- amorphous mixed oxide of indium, gallium and zinc in the atomic proportions 1:4:1, O atom (bonded to 1 In and 2 Ga; 3.03 Å from the defect) at an O vacancy (charge 0; the missing O was bonded to 1 Ga and 2 Zn; nearest metals Zn at 1.5 Å, Ga at 1.7 Å, Zn at 1.9 Å, Ga at 3.2 Å and In at 3.6 Å): HSE06 on r2SCAN geometries (remark: such values missed their lab check; a learned potential made the glass; includes a lasting rearrangement of the glass) ¹⁷O C_Q 5.45 MHz